Crystal	Case	Method	Remark	Energy required for removal at the least strongly held site found, any ligands being taken from the surface [eV]
initially bare cubic TaN(100), after adsorbing 20.8 H per nm²	removal of one surface atom as Ta(g), 0.77 nm² cell	r²SCAN+rVV10	not checked against measurements; a rebuilt layer, which a real surface needn't reach; an upper bound; r2SCAN+rVV10's magnetism here may be an artefact; the slab may be too thin; the starting surface has a lower form	10.96
bare Au(111) following oxygen adsorption, 10.3 × 10¹⁴ cm⁻² O added	removal of one surface atom as Au(g), surface area of 0.87 nm² per cell	r²SCAN+rVV10	not checked against measurements; a rebuilt layer, which a real surface needn't reach; an upper bound	4.05
initially bare 4H-SiC(11-20), after adsorbing 14.9 O per nm²	removal of one surface atom as SiO(g), 1.07 nm² cell	HSE06//r²SCAN+rVV10	not checked against measurements; a lower structure may exist; a rebuilt layer, which a real surface needn't reach; an upper bound	6.71
OH/H-terminated Ge(100)-(2×1), one OH and one H per dimer with the OH all on one side of the row, with 3.1 OH per nm² replaced by F	removal of one surface atom as GeF2(g), surface area of 1.28 nm² per cell	rev-vdW-DF2//r²SCAN+rVV10	not checked against measurements; an upper bound; its electronic state is in doubt	3.01
otherwise bare NiSi(010) slab (Pnma, with b the smallest lattice parameter) carrying 0.9 O adatoms per nm²	removal of one surface atom as NiO(g), surface area of 1.13 nm² per cell	r²SCAN+rVV10	not checked against measurements; a rebuilt layer, which a real surface needn't reach; an upper bound; the starting surface has a lower form	7.83
initially bare W(110), after adsorbing 7.1 I per nm²	removal of one surface atom as WI4(g), 0.85 nm² cell	RPBE//r²SCAN+rVV10	not checked against measurements; an upper bound	6.12
I-covered Si(100) at 8.5 I atoms/nm², starting from the clean p(2×2) buckled-dimer surface	removal of one surface atom as SiI3(g), surface area of 1.18 nm² per cell	RPBE//r²SCAN+rVV10	not checked against measurements; a rebuilt layer, which a real surface needn't reach; an upper bound	-0.31
restructured hexagonal La2O3(0001) surface, hydroxylated with OH groups, onto which 6.7 HCl per nm² have been adsorbed	removal of one surface atom as H2O(g), surface area of 1.20 nm² per cell	RPBE//r²SCAN+rVV10	not checked against measurements; a rebuilt layer, which a real surface needn't reach; an upper bound	1.20